{"compound": "PbSnS2", "space_group": "Amm2", "system": "neutral Pb on the S site (5-fold site), 24-atom cell, from the pure elements", "method": "r²SCAN", "E_form [eV]": 2.82}
{"compound": "chalcostibite CuSbS2", "space_group": "Pnma", "system": "(100) face, 15.0 Å film", "method": "r2SCAN+rVV10", "surface energy per unit area [J m⁻²]": 0.63}
{"compound": "SnWO5", "space_group": "Cm", "method": "PBE", "calculated VBM–CBM gap [eV]": 2.11}
{"compound": "ordered W0.25Mo0.75S0.75Se1.25", "space_group": "P3m1", "system": "P dopant on a S site (site 2 of 3), 1 in 9", "method": "r2SCAN+D3(BJ)", "length of lattice vector a [Å]": 3.258, "cell length c [Å]": 25.28, "average bond length at the dopant site (3 nearest neighbors) [Å]": 2.403, "volume change per atom [%]": -0.526}
{"compound": "ordered SnSe0.25S1.75", "space_group": "P3m1", "method": "GLLB-SC", "average electron effective mass [m0]": 0.42}
{"compound": "TiSnS3Se", "space_group": "P3m1", "system": "neutral native S interstitial, 24-atom cell", "method": "HSE06", "remark": "doubtful", "total spin magnetic moment of the cell [μB]": 0.500, "highest spin magnetic moment among all atomic sites [μB]": 0.251}
{"compound": "ZrTa2Si6", "space_group": "C222", "method": "PBE", "lowest Γ-point phonon frequency excluding acoustic modes (imaginary reported as negative) [1/cm]": 92.35}
{"compound": "CdI2-type FeI2", "system": "sheet, 3 layers", "method": "r2SCAN+rVV10", "remark": "not the ground state", "electronic DOS in a window of about ±0.2 eV centered on the Fermi energy [states/eV per atom]": 0.887, "spin polarization near E_F [%]": -100, "highest spin magnetic moment among all atomic sites [μB]": 3.505}
{"compound": "Sn2PbGeSi4O16", "space_group": "Cm", "method": "r²SCAN", "harmonic mean of the directional hole effective masses [m0]": 1.571, "enthalpy of mixing ΔH_mix from the Pm end members SnGeSi2O8 and SnPbSi2O8 [meV per atom]": 8.458}
{"compound": "TiVCN", "space_group": "R3m", "method": "PBE", "length of lattice vector a [Å]": 2.972, "cell length c [Å]": 14.64}
{"compound": "InGaAlAs3", "space_group": "P1", "system": "neutral In-on-Ga antisite (site 2 of 2), 24-atom cell", "method": "PBE", "average nearest-neighbor outward relaxation at the defect site [Å]": 0.109, "largest displacement of a host atom [Å]": 0.127}
{"compound": "Si2CGe", "space_group": "P3m1", "system": "B dopant on a C site (site 1 of 2), 1 in 8", "method": "PBE", "remark": "doubtful", "electronic DOS in a window of about ±0.4 eV centered on the Fermi energy [states/eV per atom]": 0.114}